Nb6Mo3Rh [P21/m]
functional: r2SCAN
states at the Fermi level: 0.63 per eV per atom

Mn5Sb4 [I4/m]
functional: r2SCAN
states at the Fermi level: 0.31 per eV per atom

MgNi4B [P6/mmm]
functional: r2SCAN
states at the Fermi level: 0.60 per eV per atom

MgPd14Zn [P4/mmm]
functional: r2SCAN
states at the Fermi level: 1.26 per eV per atom